Computed values

Sn on the Si site at the (011) twin boundary in MnP-type NiSi, lowest-energy site, one solute atom per 0.66 nm² by DFT-r2SCAN => shortest Sn-Ni distance from the solute 2.44 Å, shortest Sn-Si distance from the solute 2.78 Å, Bader charge of the Sn solute 0.60 e, Voronoi volume of the Sn solute 14.6 Å³
structural model 3 of SiO2 on (001)-oriented Si, O atom (bonded to 2 Si at 1.61 to 1.67 Å with an angle of 134°; 3.0 Å from the defect's centre; 1.4 Å into the amorphous SiO2 from the interface) at a Si dangling bond (backed by three Si, a centre of the Pb family) with B in place of the Si (charge -1; spin moment 1 μB; 1.1 Å into the Si from the interface) in a stack by HSE06 ΔSCF (remark: atoms' shifts narrowly missed their lab check; one small model of the interface; the mean of any spin-split line) => core-level O 1s binding-energy shift (relative to the same atom without the defect) -0.63 eV
cubic zirconium nitride, Rh incorporated on the Zr sublattice (Rh_Zr) by DFT-r2SCAN (remark: not checked against measurements) => relaxation volume 2.5 Å³, slope of the formation energy with tensile biaxial strain in the (001) plane -66 meV/%, slope of the formation energy with tensile strain under uniaxial stress along [100] -27 meV/%
Pd at the Σ13 (431)[-111] symmetric tilt grain boundary in bcc Mo, one solute atom per 1.01 nm² by RPBE (remark: only its sign in r2SCAN was checked against measurements) => Rice-Wang change in the work of separation per solute atom (negative if embrittling) (solute at its most stable site on either fracture surface) -0.98 eV
decomposition of SiH3N(CH3)2* to N(CH3)2* + SiH3* on Cp-covered Co/Si-terminated CoSi(100) at 1.9 Cp/nm², surface cell area 1.56 nm² by RPBE//rev-vdW-DF2 (remark: the clean surface's cell may differ in width) => energy of the transition state less that on the clean surface, both relative to the gas 0.39 eV
gaseous NbI, name: niobium monoiodide by binary-encounter-Bethe (BEB) theory on G0W0 levels//ωB97X-D3(BJ) (remark: not checked against measurements) => electron-impact ionization rate coefficient (Maxwellian electrons, kT = 2 eV) 1.8e-15 m³/s, electron-impact ionization rate coefficient (Maxwellian electrons, kT = 3 eV) 9.5e-15 m³/s, electron-impact ionization rate coefficient (Maxwellian electrons, kT = 5 eV) 4.1e-14 m³/s, electron-impact ionization rate coefficient (Maxwellian electrons, kT = 10 eV) 1.4e-13 m³/s
(111) surface of TiN with a full NH overlayer where the next nitrogen layer would lie, F atom (bonded to Hf; accepting an H bond from N; one of 4 alike) of intact adsorbed HfF4, at a coverage of 1.08/nm² by RPBE ΔSCF on r2SCAN+rVV10 geometries (remark: not checked against measurements; an idealized termination) => core-level F 1s binding-energy shift (relative to F bonded to Hf in gaseous HfF4, after adding the adsorbate-free surface's work function) -6.42 eV
periodic bulk crystal of ZrF4 (C2/c), etch reaction ZrF4(s) + 2 Hacnac(g) → ZrF2(acnac)2(g) + 2 HF(g) (acnac = 4-iminopent-2-en-2-olate) by rev-vdW-DF2//r2SCAN+rVV10 (remark: only r2SCAN+rVV10 has a lab check's verdict) => overall reaction energy per atom removed 1.99 eV
amorphous In-Zn oxide (In:Zn = 5:1), In atom (bonded to 6 O; 3.82 Å from the defect) (the higher in coupling of 2 such) at an O vacancy (charge 0; the missing O was bonded to 3 In; nearest metals In at 2.3 Å, In at 2.3 Å, In at 2.4 Å, In at 2.8 Å and In at 3.2 Å) by LAK on r2SCAN geometries (remark: such values missed their lab check, which had only other elements; a learned potential made the glass; the sign means little, as η is near 1) => quadrupole coupling C_Q of ¹¹⁵In -167 MHz
non-crystalline In–Ga–Zn oxide with [In]:[Ga]:[Zn] = 2:1:1, O atom (bonded to 4 In; 2.38 Å from the defect) at an O vacancy holding one H (charge +1; as H on metal; the missing O was bonded to 3 In; nearest metals In at 1.9 Å, In at 2.1 Å, In at 2.3 Å, In at 3.1 Å and Ga at 3.3 Å) by HSE06 on r2SCAN geometries (remark: such values missed their lab check; a learned potential made the glass) => quadrupole coupling C_Q of ¹⁷O -1.53 MHz
polar orthorhombic hafnium oxide (Pca21), O interstitial (O_i), net magnetization 0 μB (q = 0), 1 μB (q = -1) by HISS + one-dimensional multiphonon theory with HSE06 coupling (remark: a lower electronic state was found; one charge is never the lowest (negative U); from an extrapolated curve; such values missed their lab check badly, and real capture can be far faster) => direct multiphonon capture cross-section at 300 K (electron capture at charge 0) 1.2e-16 cm²
zinc-blende silicon carbide, Be incorporated on the Si sublattice (Be_Si), 3C polytype, charge -1, spin 1/2, about C3v symmetry, nucleus: Be with 3 C at 1.82 to 1.83 Å, part of the defect, 2.3 Å from the atom with the most spin by DD-PBE0 on HSE06 geometries => isotropic ⁹Be hyperfine coupling a 1.65 MHz, axial ⁹Be hyperfine coupling b (A∥ = a + 2b) -1.34 MHz, quadrupole coupling eQVzz/h of ⁹Be 1.70 MHz, net spin on the atom (in its Voronoi cell) 0.052 electrons
wet-chemical oxidation of SiGe by aqueous peracetic acid as modeled at the Si-H bond of the Si(GeH3)(SiH3)2-H cluster, microsolvated by 3 additional waters, 1 mol/L etchant, concerted oxidation by LC-ωPBE-D3(BJ)/SMD//B3LYP-D4 (remark: this method missed its lab check) => Gibbs energy of the transition state relative to the separated reactants (Si-O forms, H-O forms, Si-H breaks, O-O breaks and H transfer, 25 °C) 162.6 kJ/mol
(0001)-oriented wurtzite Al0.67Sc0.33N between shorted (111)-oriented platinum electrodes, 8-cation-plane film, zigzag-chain ordered alloy, fcc Pt electrodes strained in-plane to match the film, sharp interfaces, single domain, Nb monolayer in place of the interfacial Pt plane of the top electrode, P directed away from the top interface by PBEsol on r2SCAN+rVV10 geometries (remark: not checked against measurements; an electrode reconstructed) => out-of-plane electric field in the film (negative if it opposes the polarization) 7.6 MV/cm
InP (F-43m) at a substitutional Sb doping level of 6.1×10²⁰ cm⁻³ (P-site dopant fraction x = 3.12%), neutral dopant repeated periodically, cell clamped at the dopant-free r2SCAN+rVV10 lattice, SO coupling ignored by DFT-r2SCAN (remark: the same calculation in HSE06 missed its lab check) => calculated change in the band gap on doping (between the host-like band edges) -0.035 eV
non-crystalline In–Ga–Zn oxide with [In]:[Ga]:[Zn] = 1:3:6, O atom (bonded to 1 In, 1 Ga and 2 Zn; 3.72 Å from the defect) at interstitial H (charge -1; as a hydroxyl; nearest metals Zn at 2.3 Å, Zn at 2.5 Å, Ga at 2.6 Å, Ga at 2.6 Å and Zn at 2.7 Å) by HSE06 on r2SCAN geometries (remark: such values missed their lab check; a learned potential made the glass; it may ionize in a larger cell; metals trap two of the electrons, and in HSE06 such forms are almost never as stable as charge +1) => quadrupole coupling C_Q of ¹⁷O 2.38 MHz
RuF5* on CsCl-structured RuSi(110), Ru/Si-terminated, precovered with 10.3 H nm⁻², surface cell area 0.97 nm² by RPBE//rev-vdW-DF2 (remark: the same calculation in rev-vdW-DF2 missed its lab check on clean surfaces; the layer rearranges into a higher form than its reference, and a lower one may exist; it may split as it lands) => adsorption energy (negative if bound) -3.04 eV
monoclinic zirconia (P21/c), N-F pair (N_O–F_O), charge -1, spin 1/2, on the O site with 4 Zr at a mean 2.21 Å and the O site with 3 Zr at a mean 2.09 Å, about C1 symmetry, nucleus: Zr with 7 O at 2.08 to 2.26 Å, 3.24 Å from the atom with the most spin by r2SCAN on HSE06 geometries (remark: not checked against measurements) => quadrupole coupling eQVzz/h of ⁹¹Zr -14.9 MHz
near-interface Si dangling bond (three Si–C back bonds) in model 3 of polar-face 4H-SiC/SiO2 after O addition, 0.7 Å deep in 4H-SiC, interface 1, Si-face (0001) 4H-SiC/SiO2 by DFT-HSE06 (remark: one site in one model; the site was built around H, so may be tight; a lower structure may be missing; not checked against measurements) => passivation reaction energy (negative if exothermic) exchanging atoms with O2 molecules (Fermi level at mid-gap of 4H-SiC) -2.75 eV, passivation reaction energy (negative if exothermic) from H2O, releasing H2 (Fermi level at mid-gap of 4H-SiC) -0.13 eV
bimolecular gas-phase abstraction step GeH3 + SiHCl3 → GeH3Cl + SiHCl2 by CCSD(T)//ωB97X-D3(BJ) => reaction enthalpy at 298 K 55.1 kJ/mol
ReAl6 (Cmcm), vacancy-N pair (Vac_Al–N_i), vacancy on the 8f Al site, in a hole beside the vacant site by DFT-r2SCAN (remark: not checked against measurements; only metastable, as the same atoms are lower as a pair) => formation energy relative to that of N's most stable site (extreme Al-rich limit, where a native defect costs no energy) 1.83 eV, formation energy relative to that of N's most stable site (extreme Re-rich limit, where a native defect costs no energy) 1.32 eV, formation energy relative to that of N's most stable site (chemical potentials midway between their two extremes) 1.54 eV
non-crystalline In2O3, O atom (bonded to 3 In; 2.53 Å from the defect) at an O vacancy (charge +2; the missing O was bonded to 4 In; nearest metals In at 2.5 Å, In at 2.5 Å, In at 2.5 Å, In at 2.7 Å and In at 3.5 Å) by DFT-r2SCAN (remark: such values missed their lab check; a learned potential made the glass) => quadrupole coupling C_Q of ¹⁷O 4.97 MHz, field-gradient asymmetry η 0.88
Fd-3m diamond containing 1.4×10²¹ cm⁻³ of substitutional Sb (0.781% of all C sites), neutral dopants in a periodic supercell, undoped r2SCAN lattice parameters, without SOC by TASK on r2SCAN geometries (remark: not checked against measurements) => Fermi level above the conduction band edge (undoped host with as many electrons in jellium) 0.284 eV
Y-doped wurtzite AlN with Y on 16.7% of cation sites, confined to alternate (0001) planes, free of stress, Al40Y8N48 per cell, coherent 180° polarization switching through the hexagonal layered form by DFT-r2SCAN (remark: the same calculation in r2SCAN+rVV10 missed its lab check; real films switch at far lower fields) => intrinsic coercive field from the path's steepest slope (forward) 31.8 MV/cm, intrinsic coercive field from the path's steepest slope (backward) 31.8 MV/cm